Simulation summary

Calculations on Ga<sub>2</sub>InAlN<sub>2</sub>As<sub>2</sub> (Pm) with PET-OMat-S (machine-learned potential) yield a G$_H$ of 48.87 GPa, a polycrystalline Young's modulus (Hill) of 124.3 GPa, an ω$_{max}$(Γ) of the simulation cell of 552.4 cm⁻¹, an InGaNAs–AlGaNAs mixing energy (Pmc21 endmembers as reference) of 25.93 meV per atom, a ν$_H$ of 0.272 and an estimated Vickers hardness (empirical correlation) of 7.379 GPa.

Calculations on Sr2YInAg2Se6 (Cm) with DFT (r2SCAN) yield a G$_H$ of 24.63 GPa, a polycrystalline Young's modulus (Hill) of 64.20 GPa, a ν$_H$ of 0.303, a speed of sound (longitudinal, polycrystalline) of 3.899 km/s, a polycrystalline shear wave velocity of 2.071 km/s and a θ$_D$ from elastic constants of 233.3 K.

Experiment gives Hg0.8Cd0.2Te (alloy, F-43m) a Young's modulus of 48.1 GPa (single crystal, (111) face, Bridgman-grown). With Stillinger-Weber (force field), we obtain for CdHg4Te5 (I-4) a G$_H$ of 15.43 GPa, a polycrystalline Young's modulus (Hill) of 41.27 GPa, a c$_{11}$ of 60.35 GPa, a c$_{12}$ of 32.10 GPa, a c$_{13}$ of 34.62 GPa and a c$_{33}$ of 57.82 GPa.

With PET-OMAD-S (machine-learned potential), we obtain for AgPtCu$_4$ (#216) a G$_H$ of 57.19 GPa, a polycrystalline Young's modulus (Hill) of 154.2 GPa, a c$_{11}$ of 225.0 GPa, a c$_{12}$ of 140.7 GPa, a c$_{44}$ of 70.17 GPa and a ν$_H$ of 0.348.

Calculations on B$_4$P$_2$AsSb (#38) with PET-OMat-S (machine-learned potential) yield a G$_H$ of 112.4 GPa, a polycrystalline Young's modulus (Hill) of 261.5 GPa, a ν$_H$ of 0.163, an estimated Vickers hardness (empirical correlation) of 16.98 GPa, a speed of sound (longitudinal, polycrystalline) of 7.855 km/s and a polycrystalline shear wave velocity of 4.985 km/s.

Calculations on VGaF6 (R-3) with DFT-PBEsol yield a G$_H$ of 39.34 GPa, a polycrystalline Young's modulus (Hill) of 84.73 GPa, a c$_{11}$ of 74.09 GPa, a c$_{12}$ of -17.92 GPa, a c$_{13}$ of 30.48 GPa and a c$_{33}$ of 114.6 GPa.

With PET-OMAD-S (machine-learned potential), we obtain for YAgAu$_2$ (#123) a G$_H$ of 21.72 GPa, a polycrystalline Young's modulus (Hill) of 60.74 GPa, a c$_{11}$ of 125.6 GPa, a c$_{12}$ of 77.62 GPa, a c$_{13}$ of 92.21 GPa and a c$_{33}$ of 122.5 GPa.

Calculations on HfAuIn (#216) with DFT-PBEsol yield a G$_H$ of 58.11 GPa, a polycrystalline Young's modulus (Hill) of 151.1 GPa, a c$_{11}$ of 186.1 GPa, a c$_{12}$ of 96.15 GPa and a c$_{44}$ of 68.97 GPa.

Calculations on Sr$_2$ScPO$_6$ (#225) with DFT-PBEsol yield a G$_H$ of 120.1 GPa, a polycrystalline Young's modulus (Hill) of 296.1 GPa, a ν$_H$ of 0.233, a speed of sound (longitudinal, polycrystalline) of 8.096 km/s and a polycrystalline shear wave velocity of 4.780 km/s.

With SevenNet-l3i5 (machine-learned potential), we obtain for YZnSi (#109) a G$_H$ of 39.09 GPa, a polycrystalline Young's modulus (Hill) of 101.7 GPa, a c$_{11}$ of 127.2 GPa, a c$_{12}$ of 56.53 GPa, a c$_{13}$ of 61.55 GPa and a c$_{33}$ of 154.9 GPa.

Calculations on K$_2$NaN$_9$ (#12) with PET-OMat-S (machine-learned potential) yield a G$_H$ of 6.14 GPa, a polycrystalline Young's modulus (Hill) of 16.63 GPa, an ω$_{max}$(Γ) of the simulation cell of 2181 cm⁻¹, a KN$_3$–NaN$_3$ mixing energy (R-3m endmembers as reference) of 3.615 meV per atom, a ν$_H$ of 0.354 and a speed of sound (longitudinal, polycrystalline) of 4.062 km/s.

With DFT (r2SCAN), we obtain for LaY3P4 (Pm-3m) a G$_H$ of 58.63 GPa, a polycrystalline Young's modulus (Hill) of 143.0 GPa, an ω$_{max}$(Γ) of the simulation cell of 285.8 cm⁻¹, a LaP–YP mixing energy (Fm-3m endmembers as reference) of 41.75 meV per atom, a ν$_H$ of 0.220 and a speed of sound (longitudinal, polycrystalline) of 5.996 km/s.

With PET-MAD-S 1.6 (machine-learned potential), we obtain for CsYSeTe (#160) a G$_H$ of 19.84 GPa, a polycrystalline Young's modulus (Hill) of 49.75 GPa, a c$_{11}$ of 58.94 GPa, a c$_{12}$ of 18.54 GPa, a c$_{13}$ of 19.52 GPa and a c$_{33}$ of 71.52 GPa.

With PET-OMAD-S (machine-learned potential), we obtain for GaAl$_3$As$_2$Sb$_2$ (#8) a G$_H$ of 31.19 GPa, a polycrystalline Young's modulus (Hill) of 78.88 GPa, a ν$_H$ of 0.265, an estimated Vickers hardness (empirical correlation) of 4.709 GPa, a speed of sound (longitudinal, polycrystalline) of 4.716 km/s and a polycrystalline shear wave velocity of 2.668 km/s.

Calculations on GaAl$_3$P$_3$N (#38) with DFT-PBEsol yield a G$_H$ of 47.34 GPa, a polycrystalline Young's modulus (Hill) of 121.5 GPa, a ν$_H$ of 0.284, an estimated Vickers hardness (empirical correlation) of 7.149 GPa, a speed of sound (longitudinal, polycrystalline) of 7.210 km/s and a polycrystalline shear wave velocity of 3.962 km/s.

Calculations on In5P2As3 (R3m) with PET-MAD-S 1.6 (machine-learned potential) yield a G$_H$ of 26.01 GPa, a polycrystalline Young's modulus (Hill) of 68.08 GPa, a c$_{11}$ of 100.1 GPa, a c$_{12}$ of 41.74 GPa, a c$_{13}$ of 35.52 GPa and a c$_{33}$ of 108.0 GPa.

In experiments on Si (Fd-3m), the shear modulus is 66.2 GPa. In experiments on Si (diamond, Fd-3m), the Young's modulus is 169 GPa (298 K, in the (111) plane). Calculations on hexagonal diamond Si (#194) with DFT-PBEsol yield a G$_H$ of 60.71 GPa, a polycrystalline Young's modulus (Hill) of 149.8 GPa, a c$_{11}$ of 185.8 GPa, a c$_{12}$ of 53.84 GPa, a c$_{13}$ of 38.55 GPa and a c$_{33}$ of 211.7 GPa.

Calculations on ordered ZnSe$_{0.75}$Te$_{0.25}$ (#8) with Stillinger-Weber (force field) yield a G$_H$ of 33.15 GPa, a polycrystalline Young's modulus (Hill) of 86.59 GPa, an ω$_{max}$(Γ) of the simulation cell of 324.2 cm⁻¹, a ν$_H$ of 0.306, a speed of sound (longitudinal, polycrystalline) of 4.713 km/s and a polycrystalline shear wave velocity of 2.491 km/s.

With CAM-B3LYP, we obtain for Rb$_2$CdZnF$_6$ (#225) a G$_H$ of 31.70 GPa, a polycrystalline Young's modulus (Hill) of 82.97 GPa, a c$_{11}$ of 123.0 GPa, a c$_{12}$ of 47.03 GPa, a c$_{44}$ of 28.08 GPa and a ν$_H$ of 0.309.

Calculations on AuCu4Sn (F-43m) with PET-MAD-S 1.6 (machine-learned potential) yield a G$_H$ of 36.44 GPa, a polycrystalline Young's modulus (Hill) of 98.87 GPa, a c$_{11}$ of 155.5 GPa, a c$_{12}$ of 94.56 GPa, a c$_{44}$ of 41.09 GPa and a ν$_H$ of 0.356.

With DFT-PBEsol, we obtain for In$_3$GaAs$_3$Sb (#160) a G$_H$ of 27.35 GPa, a polycrystalline Young's modulus (Hill) of 70.31 GPa, a c$_{11}$ of 96.62 GPa, a c$_{12}$ of 36.81 GPa, a c$_{13}$ of 30.11 GPa and a c$_{33}$ of 103.5 GPa.

With DFT-PBEsol, we obtain for Ba2SnPbO6 (C2/m) a G$_H$ of 44.02 GPa, a polycrystalline Young's modulus (Hill) of 118.4 GPa, an ω$_{max}$(Γ) of the simulation cell of 660.2 cm⁻¹, a ν$_H$ of 0.345, a speed of sound (longitudinal, polycrystalline) of 4.888 km/s and a polycrystalline shear wave velocity of 2.376 km/s.

Calculations on K$_2$Cu$_2$SSe (#38) with DFT-PBEsol yield a G$_H$ of 9.08 GPa, a polycrystalline Young's modulus (Hill) of 23.55 GPa, a ν$_H$ of 0.296, a speed of sound (longitudinal, polycrystalline) of 3.170 km/s and a polycrystalline shear wave velocity of 1.706 km/s.

With SevenNet-0 (machine-learned potential), we obtain for Ag<sub>2</sub>BeGeO<sub>4</sub> (I-4) a G$_H$ of 27.38 GPa, a polycrystalline Young's modulus (Hill) of 75.87 GPa, a c$_{11}$ of 161.4 GPa, a c$_{12}$ of 96.60 GPa, a c$_{13}$ of 93.40 GPa and a c$_{33}$ of 120.5 GPa.